Simulation summary

| Crystal | Symmetry | Case | Method | Remark | Result |
|---|---|---|---|---|---|
| GaAl3As4 | #215 | Al vacancy (V_Al) | r2SCAN with HSE06 band edges | further charges may be stable | ZPL position for electron capture by a center of charge 0 1.28 eV; lattice relaxation energy for electron capture by the 0 charge state 0.18 eV; average phonon energy for electron capture in charge state 0 23 meV; S (Huang–Rhys, lower bound) for e⁻ capture at q = 0 8.0; classical electron capture barrier for charge state 0 1.66 eV; luminescence band maximum for radiative capture of an electron by the defect with charge 0 1.10 eV |
| rhombohedral barium metatitanate | - | one barium and one titanium atom with their lattice sites swapped, charge: 0 | r²SCAN | ends as another defect, in which an exchanged atom lies far from the site that it was given | site-exchange energy for two neighboring atoms 5.73 eV |